Computed values

## tetragonal Zr3Ag4Zn2 (I4/mmm)
r2SCAN results
states at Fermi level: 0.759 per eV per atom